r2SCAN+rVV10 and r2SCAN run on r-BS (space group R-3m) finished: effective LO phonon energy ħω_LO = 84 meV